Q: What does MACE-MPA-0 (machine-learned potential) give for CsBe4P3 [P4/mmm, No. 123] (+2% [100] uniaxial strain)?
A: The energy relative to the unstrained cell is 2.629 meV/atom and the uniaxial stress, positive in tension is 2.397 GPa.

Task: estimate the HISS result for SrLa2HfO6 [R3, No. 146].
Answer: elastic constant C13 69.65 GPa, elastic constant C33 128.9 GPa, elastic constant C44 53.18 GPa, Poisson's ratio (Hill average) 0.300, longitudinal speed of sound in a polycrystal 5.306 km/s and transverse speed of sound in a polycrystal 2.838 km/s

Q: What does AK13 give for Rb2CaMgF6 [Fm-3m] (remark: doubtful)?
A: The hole mass (harmonic mean over directions) is 4.607 m_e.

Task: estimate the PET-OMAD-S (machine-learned potential) result for Ge3C [R3m, No. 160].
Answer: formation energy 0.52 eV/atom

Task: estimate the LDA+SOC result for 3R-NbS2 (under biaxial strain of -0.5% in the (0001) plane).
Answer: density of states within about 0.2 eV of the Fermi level 0.919 states/eV per atom and mean Fermi velocity 2.317 10⁵ m/s

Q: What does GW (G0W0 from r²SCAN) give for ScAgTe2 [P-3m1]?
A: The calculated band gap is 1.09 eV.

Task: estimate the WC result for Sc3C2 [R-3c, No. 167].
Answer: density of states within about 0.2 eV of the Fermi level 0.723 states/eV per atom

Task: estimate the r²SCAN-L result for TaRhNiCu [I-4m2, No. 119].
Answer: volume 13.5 Å³/atom

Q: What does r²SCAN+rVV10+SOC give for Sn3Si5 [R3m, No. 160] (under 4 GPa pressure)?
A: The volume is 23.9 Å³/atom.

Q: What does hybrid DFT (HSE06) give for AgCu2 [I4/mcm]?
A: The density of states within about 0.2 eV of the Fermi level is 0.227 states/eV per atom.

Task: estimate the DFT-PBEsol result for HfSe [I41md, No. 109].
Answer: calculated band gap 0.00 eV

Q: What does r²SCAN+D3(BJ) give for In2Ga2SSe3 [Pm]?
A: The lowest optical phonon at the zone centre (negative if imaginary) is 48.92 cm⁻¹.

Q: What does DFT-PBEsol give for Li2CuBiS4 [I-42m, No. 121]?
A: The elastic constant C33 is 48.30 GPa, the elastic constant C44 is 17.39 GPa, the highest zone-centre vibration of the computed cell is 388.3 cm⁻¹, the Poisson's ratio (Hill average) is 0.359, the longitudinal speed of sound in a polycrystal is 3.827 km/s and the transverse speed of sound in a polycrystal is 1.793 km/s.

Q: What does DFT (r2SCAN) give for CaLuTeSe [R3m, No. 160]?
A: The resistivity from phonons at 300 K (in the basal plane) is 32.83 μΩ cm, the resistivity from phonons at 300 K (along c) is 52.40 μΩ cm, the electron-phonon coupling constant λ is 0.432 and the electrons' mean free path at 300 K is 5.678 nm.

Q: What does DFT (r2SCAN) give for MgYAgAu [I4/mmm, No. 139]?
A: The formation energy is -0.52 eV/atom.

Q: What does hybrid DFT (HSE06) give for InPO4 [I41/amd, No. 141] (remark: without LO-TO splitting)?
A: The highest zone-center phonon frequency is 1065 cm-1.

Task: estimate the AM05 result for ZrCoZnIn [F-43m, No. 216].
Answer: density of states within about 0.4 eV of the Fermi level 0.541 states/eV per atom

Q: What does r²SCAN+SOC give for LaPtAuIn [R3m, No. 160]?
A: The calculated band gap is 0.00 eV.

Q: What does rev-vdW-DF2 give for Hf3ZrRh2 [P4/mmm, No. 123]?
A: The volume is 18.7 Å³/atom.

Q: What does vdW-DF-C09 give for YPd2Ge2 [I4/mmm]?
A: The lowest optical phonon at the zone centre (negative if imaginary) is 61.90 cm⁻¹.

Task: estimate the PET-MAD-S 1.6 (machine-learned potential) result for HgSn2ZnTe4 [C2/m].
Answer: volume 28.9 Å³/atom

Task: estimate the PET-OMAD-S (machine-learned potential) result for Ga4P2AsSb [I-42m, No. 121] (remark: without LO-TO splitting).
Answer: highest zone-center phonon frequency 331 cm-1

Task: estimate the DFT-PBEsol result for Ag2HgSnS3Se [Cm].
Answer: bulk modulus 58 GPa

Task: estimate the optB88-vdW result for TaZnRhAl [F-43m].
Answer: density of states within about 0.2 eV of the Fermi level 0.568 states/eV per atom and mean Fermi velocity 3.880 10⁵ m/s

Task: estimate the r²SCAN+rVV10 result for double perovskite LiLa2NbO6 (+3% shear, axes [001] and [010]).
Answer: energy relative to the unstrained cell 2.460 meV/atom and shear stress 2.066 GPa

Q: What does SCAN+rVV10 give for CSi5 [Imm2, No. 44]?
A: The volume is 16.2 Å³/atom.

Task: estimate the OFR2 result for Be3CdZn2Te6 [P3m1, No. 156].
Answer: formation energy -0.41 eV/atom

Q: What does DFT (r2SCAN) give for AgZnAlS3 [Cm, No. 8] (at the lattice parameters of AgZnGaS3)?
A: The lowest optical phonon at the zone centre (negative if imaginary) is 49.51 cm⁻¹.

Q: What does CHGNet 0.3.0 (machine-learned potential) give for Ta3Mo [P2/m]?
A: The volume is 17.6 Å³/atom.

Q: What does r²SCAN+SOC give for In2Ga3As3Bi2 [R3m, No. 160]?
A: The volume is 28.7 Å³/atom.

Q: What does DFT (r2SCAN) give for Pt5Tl [Cmmm, No. 65]?
A: The volume is 16.3 Å³/atom.

Task: estimate the PBE0-1/3 result for GaAlSSe2 [Cc, No. 9] ((001) biaxial strain, ε∥ = -4.5%, ε⊥ = 0) (remark: without LO-TO splitting).
Answer: highest zone-center phonon frequency 512 cm-1